[rev-vdW-DF2 on r²SCAN+rVV10 geometries] In adatom on a free-standing 1H-MoS2 monolayer with two neighbouring V_S2 column vacancies, top and bottom S missing in each (remark: not checked against measurements): trans-sheet penetration energy barrier measured from the as-landed position = 3.11 eV
[DFT-PBEsol] rutile cell of 8 TiO2 formula units with 2 Ti replaced with Al and 1 O atom removed, lowest arrangement found, (110) film strained 50% of the way to the lattice of RuO2, space group Cm (remark: not checked against measurements): frequency of the lowest optical mode at Γ in the 23-atom cell without LO-TO splitting = 71 cm⁻¹, highest Γ-point optical phonon frequency (23-atom cell, without LO-TO splitting) = 842 cm⁻¹
[PBEsol + transition-state theory with r²SCAN vibrations] HfSi [Pnma], V_Hf defect (remark: the same calculation in r2SCAN missed its lab check on diffusion in compounds; a lower path may exist): log10 of the defect diffusion coefficient along the a axis in cm²/s at 300 °C = -36.2
[transition-state theory on HSE06-D3(BJ)//r²SCAN+rVV10] otherwise bare Si(001)-(2×1) strained +3.0% in plane, reaction SiH2Cl* → SiH2* + Cl* (decomposition of an adsorbed fragment; the group's Cl moves to a surface Si atom that is three or more bonds from its site, and its Si atom bonds to a surface Si atom that is two bonds from its site) at the two atoms of one dimer (Si-SiH2Cl and Si-Cl), surface supercell of 2.51 nm² (remark: r2SCAN+rVV10 missed its lab check on barriers; a bare dimer is flat rather than buckled in some state; on this stretched face a flat dimer may be lower; the path was followed in a higher electronic state): lg(k/s⁻¹), intermediate → TS, at 400 °C = 5.6, lg(k/s⁻¹), intermediate → TS, at 600 °C = 7.1, lg(k/s⁻¹), intermediate → TS, at 800 °C = 8.0, lg(k/s⁻¹), intermediate → TS, at 1000 °C = 8.6
[LAK on r²SCAN geometries] a-InGaZnO4 model prepared by cooling at 270 K/ps, O atom (bonded to 2 In and 1 Ga; 3.13 Å from the defect) at an O vacancy holding one H (charge +1; as H on metal; the missing O was bonded to 2 In, 1 Ga and 1 Zn; nearest metals In at 2.0 Å, Zn at 2.2 Å, In at 2.8 Å, Ga at 3.3 Å and Ga at 3.5 Å) (remark: such values missed their lab check; a learned potential made the glass; includes a lasting rearrangement of the glass): ¹⁷O quadrupole coupling constant (C_Q) = 5.66 MHz
[HSE06 (relaxed in HSE06)] interstitial N2 molecule in a-InGaZnO of composition In:Ga:Zn = 2:2:1, void-adjacent site where it sits as molecular N2 in charge state 0, neither N bonded to a metal, E_F at the CBM, relative to N2 gas (remark: a learned potential made the glass; not checked against measurements; without dispersion; one site in one model): E_f (q = 0) = 1.48 eV
[DFT (r2SCAN)] amorphous ternary oxide containing gallium and zinc in a mole ratio of 2 to 1, Ga atom (bonded to 4 O; 3.78 Å from the defect) at interstitial H (charge -1; as a hydroxyl; nearest metals Ga at 2.5 Å, Ga at 2.5 Å, Zn at 2.9 Å, Ga at 3.0 Å and Ga at 3.2 Å) (remark: not checked against measurements; a learned potential made the glass; metals trap two of the electrons, and in HSE06 such forms are almost never as stable as charge +1; includes a lasting rearrangement of the glass; without the cell's charged background, about 0.2 eV higher per unit of positive charge; with the core hole its sign may differ): initial-state Ga 1s core-level binding energy shift relative to the Ga average in the defect-free film = 0.45 eV, Ga 1s binding energy shift without final-state effects, relative to the same atom in the absence of the defect = -0.20 eV
[DD-PBE0] amorphous gallium zinc oxide (1:1 Ga:Zn) with one O replaced by Cl, O site, first shell in the undefected cell: 2 Ga at 1.92, 1.96 Å + 2 Zn at 2.00, 2.21 Å (remark: a learned potential made the glass; not checked against measurements; one site in one model): reaction energy E_r for occupying the vacant O site from ½Cl2 (charge state going from 0 to +1, electron chemical potential at the CBM, negative if downhill) = -2.02 eV, reaction energy E_r for occupying the vacant O site from ½Cl2 (charge state going from +2 to +1, electron chemical potential at the CBM, negative if downhill) = -3.90 eV